We ran LAK on r²SCAN geometries on the O atom (of those within 4 Å) whose 1s level changes most at an O vacancy holding one H (charge -1; with two electrons trapped on metals) in amorphous InGaZnO$_{4}$ (a-InGaZnO$_{4}$) (remark: such values missed their lab check; a learned potential made the glass; some sites may ionize in a larger cell; some sites aren't minima in HSE06; some sites include a lasting rearrangement of the glass; most sites are probably less stable than at charge +1) and found that its average magnitude of C_Q = e²qQ/h for ¹⁷O over the 8 sites with a bonding environment of 2 In and 1 Ga is 4.07 MHz, its size of the quadrupole coupling C_Q of ¹⁷O (mean over the 5 sites where it's bonded to 2 In, 1 Ga and 1 Zn) is 2.74 MHz, its size of the quadrupole coupling C_Q of ¹⁷O (mean over the 3 sites where it's bonded to 1 In, 1 Ga and 1 Zn) is 4.36 MHz and its average magnitude of C_Q = e²qQ/h for ¹⁷O over the 5 sites with a bonding environment of 1 In and 3 Zn is 2.89 MHz. When Cl substituting for Mo at the coincidence interface of tetragonal MoSi2(110) with bcc Ta(110) (one solute atom per 1.06 nm², matched at 3:7 surface cells, rotated by 24.7°, Ta strained by 1.4% and -3.1%) is calculated with PBEsol (remark: the same calculation in r2SCAN missed its lab check; an idealized interface, with no sites tried inside the Ta; a lower, rearranged form isn't counted; the conductor would break within itself first), the Rice-Wang change in work of separation per solute atom, solute on the MoSi$_{2}$ fracture surface (negative if embrittling) is -3.56 eV.